Simulation summary

With r2SCAN+rVV10, we obtain for AgGaGeSe4 (space group No. 82) a mass density of 5.29 g cm⁻³, a formation energy ΔEcp relative to the most competing phases of -6 meV atom⁻¹ and a cohesive energy per atom of 3.44 eV atom⁻¹. In experiments on AgGaGeSe4 (tetragonal, I-42d), the density is 5.389 g/cm³ (calculated from X-ray cell).
With r²SCAN, we obtain for KNdPdO3 (space group No. 12) a mass density of 6.00 g cm⁻³ and a formation energy ΔEcp relative to the most competing phases of -12 meV atom⁻¹.
Calculations on Re4Tc (space group No. 194) with r²SCAN yield a mass density of 19.14 g cm⁻³, a cohesive energy per atom of 7.27 eV atom⁻¹ and a density of states at the Fermi energy of 0.783 per eV per atom.
With r²SCAN, we obtain for PtInAl (space group Cmce) a mass density of 9.80 g cm⁻³, a formation energy ΔEcp relative to the most competing phases of 71 meV atom⁻¹, a cohesive energy per atom of 4.62 eV atom⁻¹ and a density of states at the Fermi energy of 0.36 per eV per atom.
Calculations on MgV2Al4Si (space group No. 25) with GGA-PBE yield a mass density of 3.68 g cm⁻³, a formation energy ΔEcp relative to the most competing phases of 122 meV atom⁻¹, a cohesive energy per atom of 4.00 eV atom⁻¹ and a density of states at the Fermi energy of 0.21 per eV per atom.
With r²SCAN, we obtain for CdSnO3 (space group No. 161) a mass density of 7.48 g cm⁻³, a formation energy ΔEcp relative to the most competing phases of 17 meV atom⁻¹ and a cohesive energy per atom of 4.20 eV atom⁻¹. Experimentally, CdSnO3 (perovskite type, Pnma) has a density of 7.615 g/cm³ (X-ray cell volume).
With r²SCAN, we obtain for Pr3AgO6 (space group No. 2) a mass density of 6.77 g cm⁻³ and a formation energy ΔEcp relative to the most competing phases of -10 meV atom⁻¹.
Calculations on SnI2Cl4 (space group No. 21) with GGA-PBE yield a mass density of 2.36 g cm⁻³, a formation energy ΔEcp relative to the most competing phases of 9 meV atom⁻¹, a cohesive energy per atom of 2.34 eV atom⁻¹ and a density of states at the Fermi energy of 0.00 per eV per atom.
Calculations on KBeF3 (space group No. 62) with r2SCAN+rVV10 yield a mass density of 2.51 g cm⁻³, a formation energy ΔEcp relative to the most competing phases of 4 meV atom⁻¹ and a cohesive energy per atom of 4.90 eV atom⁻¹.
Calculations on TaSeS2 (space group No. 11) with vdW-DF3-opt2 yield a mass density of 6.94 g cm⁻³, a formation energy ΔEcp relative to the most competing phases of 13 meV atom⁻¹ and a density of states at the Fermi energy of 0.19 per eV per atom.
With r2SCAN+rVV10, we obtain for RaB2S4 (space group No. 97) a mass density of 4.00 g cm⁻³, a formation energy ΔEcp relative to the most competing phases of 46 meV atom⁻¹ and a cohesive energy per atom of 4.89 eV atom⁻¹.
Calculations on Pd6HgTe2 (space group I4mm) with r²SCAN yield a mass density of 10.61 g cm⁻³, a formation energy ΔEcp relative to the most competing phases of 23 meV atom⁻¹, a cohesive energy per atom of 3.58 eV atom⁻¹ and a density of states at the Fermi energy of 0.58 per eV per atom.